Simulation summary

tetragonal Ca2RhN2 (I4/mmm, No. 139), neutral Ca-on-Rh antisite defect, 25 atoms/cell
functional: DFT (PBEsol)
electronic density of states near the Fermi level (within about 0.4 eV): 0.596 states/eV per atom

monoclinic HfNbCuSi2 (C2/m, No. 12), Ta incorporated on the Nb sublattice, sublattice concentration 1/6
functional: hybrid DFT (HSE06)
electronic density of states near the Fermi level (within about 0.4 eV): 0.194 states/eV per atom

tetragonal La2RhNiB2N2 (P-4m2, No. 115)
functional: DFT (r2SCAN)
electronic density of states near the Fermi level (within about 0.4 eV): 0.290 states/eV per atom

cubic Pt7In (Fm-3m, No. 225), Ga incorporated on the In sublattice, sublattice concentration 1/8
functional: r2SCAN+SOC
electronic density of states near the Fermi level (within about 0.4 eV): 0.990 states/eV per atom

La2ZnGe (Fm-3m)
functional: DFT (r2SCAN)
electronic density of states near the Fermi level (within about 0.4 eV): 0.668 states/eV per atom

orthorhombic Sr4Pt3P (Pmm2, No. 25)
functional: DFT (PBEsol)
electronic density of states near the Fermi level (within about 0.4 eV): 0.350 states/eV per atom

trigonal HfPt4Se10 (P-3m1, No. 164)
functional: optB88-vdW
electronic density of states near the Fermi level (within about 0.4 eV): 0.207 states/eV per atom

ScPt9Sn2 (P4/mmm), neutral Pt vacancy (site 4 of 4), 24-atom cell
functional: hybrid DFT (HSE06)
electronic density of states near the Fermi level (within about 0.4 eV): 0.352 states/eV per atom

NiAs-type TiSe, Re incorporated on the Ti sublattice, sublattice concentration 1/18
functional: DFT (PBEsol)
electronic density of states near the Fermi level (within about 0.4 eV): 0.651 states/eV per atom

tetragonal Ca2Ag4ZnGa3 (P-4m2, No. 115), neutral Ag vacancy (site 3 of 3), 30 atoms/cell
functional: r2SCAN+D4
electronic density of states near the Fermi level (within about 0.4 eV): 0.443 states/eV per atom

orthorhombic NbW4Mo (Amm2, No. 38), Hf incorporated on the Nb sublattice, sublattice concentration 1/6
functional: hybrid DFT (HSE06)
electronic density of states near the Fermi level (within about 0.4 eV): 0.334 states/eV per atom

TiRhPtZn (I-4m2)
functional: r2SCAN+rVV10
electronic density of states near the Fermi level (within about 0.4 eV): 0.339 states/eV per atom